Relaxed structures from a DFT study of a recoiling Al atom in AlSb (F-43m); bonded to 4 Sb, 144-atom cell at 0 K, 53° from pointing at a bonded neighbour, on a line that passes 2.0 Å from the Sb atom 4.7 Å ahead

They can include metastable forms, forms that only their symmetry keeps from distorting, and reference structures, such as a clean host or a free molecule. Many lattices were held, and may come from another functional. Learned potentials proposed many of the starting structures, and made any amorphous part.

A supercell (72 Al and 72 Sb atoms), relaxed in r2SCAN:
144
Lattice="12.3627 -9.272 -9.272 12.3627 -9.272 9.272 -12.3627 -9.272 9.272" pbc="T T T"
Al 9.272 -9.272 -6.181
Sb 7.727 -10.817 -4.636
Sb 13.908 -10.817 -4.636
Al 9.272 -12.363 -3.091
Al 15.453 -12.363 -3.091
Al 6.181 -9.272 -3.091
Al 12.363 -9.272 -3.091
Sb 7.727 -13.908 -1.545
Sb 13.908 -13.908 -1.545
Sb 4.636 -10.817 -1.545
Sb 10.817 -10.817 -1.545
Sb 7.727 -7.727 -1.545
Sb 4.636 -4.636 -1.545
Al 3.091 -15.453 0
Al 9.272 -15.453 0
Al 15.453 -15.453 0
Al 0 -12.363 0
Al 6.181 -12.363 0
Al 12.363 -12.363 0
Al 3.091 -9.272 0
Al 9.272 -9.272 0
Al 0 -6.181 0
Al 6.181 -6.181 0
Al 3.091 -3.091 0
Al 0 0 0
Sb 1.545 -16.999 1.545
Sb 7.727 -16.999 1.545
Sb 13.908 -16.999 1.545
Sb 20.089 -16.999 1.545
Sb -1.545 -13.908 1.545
Sb 4.636 -13.908 1.545
Sb 10.817 -13.908 1.545
Sb 16.999 -13.908 1.545
Sb 1.545 -10.817 1.545
Sb 7.727 -10.817 1.545
Sb 13.908 -10.817 1.545
Sb -1.545 -7.727 1.545
Sb 4.636 -7.727 1.545
Sb 1.545 -4.636 1.545
Sb -1.545 -1.545 1.545
Al 3.091 -18.544 3.091
Al 9.272 -18.544 3.091
Al 15.453 -18.544 3.091
Al 0 -15.453 3.091
Al 6.181 -15.453 3.091
Al 12.363 -15.453 3.091
Al 18.544 -15.453 3.091
Al -3.091 -12.363 3.091
Al 3.091 -12.363 3.091
Al 9.272 -12.363 3.091
Al 15.453 -12.363 3.091
Al 0 -9.272 3.091
Al 6.181 -9.272 3.091
Al 12.363 -9.272 3.091
Al -3.091 -6.181 3.091
Al 3.091 -6.181 3.091
Al 0 -3.091 3.091
Sb 7.727 -20.089 4.636
Sb 13.908 -20.089 4.636
Sb -1.545 -16.999 4.636
Sb 4.636 -16.999 4.636
Sb 10.817 -16.999 4.636
Sb 16.999 -16.999 4.636
Sb -4.636 -13.908 4.636
Sb 1.545 -13.908 4.636
Sb 7.727 -13.908 4.636
Sb 13.908 -13.908 4.636
Sb -1.545 -10.817 4.636
Sb 4.636 -10.817 4.636
Sb 10.817 -10.817 4.636
Sb -4.636 -7.727 4.636
Sb 1.545 -7.727 4.636
Sb 7.727 -7.727 4.636
Sb -1.545 -4.636 4.636
Sb 4.636 -4.636 4.636
Al 9.272 -21.635 6.181
Al 15.453 -21.635 6.181
Al 6.181 -18.544 6.181
Al 12.363 -18.544 6.181
Al -3.091 -15.453 6.181
Al 3.091 -15.453 6.181
Al 9.272 -15.453 6.181
Al 15.453 -15.453 6.181
Al -6.181 -12.363 6.181
Al 0 -12.363 6.181
Al 6.181 -12.363 6.181
Al 12.363 -12.363 6.181
Al -3.091 -9.272 6.181
Al 3.091 -9.272 6.181
Al 9.272 -9.272 6.181
Al -6.181 -6.181 6.181
Al 0 -6.181 6.181
Al 6.181 -6.181 6.181
Sb 7.727 -23.18 7.727
Sb 13.908 -23.18 7.727
Sb 4.636 -20.089 7.727
Sb 10.817 -20.089 7.727
Sb 1.545 -16.999 7.727
Sb 7.727 -16.999 7.727
Sb 13.908 -16.999 7.727
Sb -1.545 -13.908 7.727
Sb 4.636 -13.908 7.727
Sb 10.817 -13.908 7.727
Sb -4.636 -10.817 7.727
Sb 1.545 -10.817 7.727
Sb 7.727 -10.817 7.727
Sb 13.908 -10.817 7.727
Sb -7.727 -7.727 7.727
Sb -1.545 -7.727 7.727
Sb 4.636 -7.727 7.727
Al 9.272 -24.725 9.272
Al 6.181 -21.635 9.272
Al 3.091 -18.544 9.272
Al 9.272 -18.544 9.272
Al 0 -15.453 9.272
Al 6.181 -15.453 9.272
Al -3.091 -12.363 9.272
Al 3.091 -12.363 9.272
Al 9.272 -12.363 9.272
Al -6.181 -9.272 9.272
Al 0 -9.272 9.272
Al 6.181 -9.272 9.272
Sb 7.727 -20.089 10.817
Sb -1.545 -16.999 10.817
Sb 4.636 -16.999 10.817
Sb -4.636 -13.908 10.817
Sb 1.545 -13.908 10.817
Sb 7.727 -13.908 10.817
Sb -7.727 -10.817 10.817
Sb -1.545 -10.817 10.817
Sb 4.636 -10.817 10.817
Al 6.181 -18.544 12.363
Al -3.091 -15.453 12.363
Al 3.091 -15.453 12.363
Al -6.181 -12.363 12.363
Al 0 -12.363 12.363
Al 6.181 -12.363 12.363
Sb 4.636 -20.089 13.908
Sb 1.545 -16.999 13.908
Sb -1.545 -13.908 13.908
Sb 4.636 -13.908 13.908
Al 3.091 -18.544 15.453
Al 0 -15.453 15.453
Sb -1.545 -16.999 16.999

A supercell after a recoil (72 Al and 72 Sb atoms), relaxed in r2SCAN:
144
Lattice="12.3627 -9.272 -9.272 12.3627 -9.272 9.272 -12.3627 -9.272 9.272" pbc="T T T"
Sb 10.922 -10.832 -7.699
Al 9.367 -9.293 -6.162
Al 12.528 -12.323 -6.106
Sb 10.918 -13.895 -4.632
Sb 7.801 -10.821 -4.626
Sb 16.835 -13.776 -4.486
Sb 14.154 -10.922 -4.507
Al 6.255 -15.445 -3.088
Al 12.512 -15.385 -3.058
Al 9.367 -12.36 -3.089
Al 6.246 -9.265 -3.102
Sb 14.161 -13.799 -1.676
Sb 10.909 -16.967 -1.565
Sb 4.7 -10.814 -1.552
Sb 10.925 -10.818 -1.555
Sb 17.055 -16.99 -1.546
Sb 7.802 -13.898 -1.549
Sb 7.792 -7.728 -1.549
Sb 4.689 -4.628 -1.547
Al 12.527 -12.396 -0.082
Al 0.079 -18.556 0.019
Al 12.419 -18.532 -0.01
Al 3.167 -15.47 0.016
Al 9.353 -15.444 -0.01
Al 15.47 -15.423 -0.04
Al 6.252 -12.357 -0.008
Al 3.164 -9.255 -0.014
Al 9.352 -9.285 -0.022
Al 0.064 -6.167 0.006
Al 6.24 -6.181 -0.007
Al 3.136 -3.092 0.011
Al 0.107 -12.306 0.054
Sb 1.608 -16.994 1.547
Sb 7.779 -16.979 1.526
Sb 13.969 -16.998 1.536
Sb 4.706 -13.899 1.54
Sb 10.92 -13.892 1.505
Sb 17.057 -13.912 1.522
Sb 7.8 -10.815 1.534
Sb 13.988 -10.802 1.509
Sb -1.484 -7.727 1.536
Sb 4.699 -7.724 1.537
Sb 4.67 -20.082 1.553
Sb 20.104 -17.057 1.602
Sb -1.508 -13.909 1.559
Sb 1.649 -10.774 1.585
Sb 1.612 -4.646 1.565
Al 18.622 -21.629 3.088
Al 3.1 -18.572 3.13
Al 9.305 -18.532 3.071
Al 15.517 -18.534 3.072
Al 0.073 -15.466 3.104
Al 6.238 -15.455 3.098
Al 12.423 -15.451 3.075
Al 18.581 -15.437 3.096
Al 3.174 -12.366 3.107
Al 9.354 -12.368 3.063
Al 15.511 -12.358 3.064
Al -3.076 -12.336 3.09
Al 6.24 -9.277 3.07
Al 0.055 -9.249 3.109
Al -3.003 -6.164 3.101
Al 3.209 -6.151 3.124
Sb 13.976 -20.083 4.623
Sb 7.663 -20.024 4.576
Sb -1.457 -17.015 4.65
Sb 4.676 -16.99 4.625
Sb 10.861 -16.996 4.623
Sb 17.047 -16.995 4.635
Sb -4.575 -13.916 4.636
Sb 1.602 -13.895 4.639
Sb 7.802 -13.905 4.622
Sb 13.968 -13.903 4.624
Sb -1.499 -10.813 4.626
Sb 4.711 -10.81 4.644
Sb 10.875 -10.807 4.62
Sb -4.565 -7.714 4.633
Sb 1.61 -7.705 4.627
Sb 7.745 -7.711 4.633
Al 9.215 -21.551 6.081
Al 0.153 -18.598 6.14
Al 9.297 -9.276 6.15
Al 6.123 -6.138 6.097
Al 15.533 -21.619 6.157
Al 6.123 -18.567 6.241
Al 12.436 -18.525 6.151
Al -3.019 -15.464 6.176
Al 3.143 -15.455 6.183
Al 9.323 -15.457 6.179
Al 15.508 -15.443 6.177
Al -6.119 -12.36 6.182
Al 0.046 -12.356 6.181
Al 6.257 -12.363 6.178
Al 12.417 -12.361 6.166
Al -3.021 -9.252 6.186
Al 3.145 -9.258 6.173
Sb 4.49 -20.216 7.566
Sb 7.721 -23.174 7.705
Al 10.809 -23.16 7.687
Sb 13.981 -23.176 7.722
Sb 10.861 -20.071 7.709
Sb 1.615 -17.006 7.732
Sb 7.759 -17.002 7.709
Sb 13.962 -16.992 7.725
Sb -1.502 -13.905 7.729
Sb 4.702 -13.905 7.719
Sb 10.879 -13.91 7.716
Sb -4.575 -10.807 7.728
Sb 1.603 -10.813 7.721
Sb 7.799 -10.819 7.737
Sb 13.962 -10.82 7.715
Sb -7.663 -7.726 7.718
Al 6.127 -21.555 9.211
Al 3.223 -18.57 9.22
Al 9.239 -24.782 9.321
Al 9.295 -18.524 9.28
Al 0.061 -15.458 9.254
Al 6.25 -15.442 9.274
Al -3.057 -12.366 9.283
Al 3.151 -12.36 9.262
Al 9.363 -12.358 9.283
Al -6.134 -9.28 9.281
Al 6.22 -9.283 9.254
Sb 7.748 -20.087 10.79
Sb -1.486 -16.997 10.806
Sb 4.704 -16.991 10.808
Sb -4.625 -13.892 10.841
Sb 1.6 -13.909 10.805
Sb 7.807 -13.901 10.818
Sb -1.502 -10.806 10.806
Sb 4.697 -10.825 10.817
Al 0.061 -18.563 12.322
Al -3.076 -15.477 12.331
Al 3.168 -15.441 12.34
Al 0.073 -12.334 12.334
Al 6.242 -18.526 12.362
Al -6.26 -12.419 12.418
Sb 4.706 -20.096 13.893
Sb 1.642 -17.038 13.855
Sb -1.508 -13.898 13.866
Sb 4.708 -13.908 13.901
Al 3.166 -18.56 15.45
Al 0.105 -15.501 15.391
Sb -1.497 -17.02 16.997
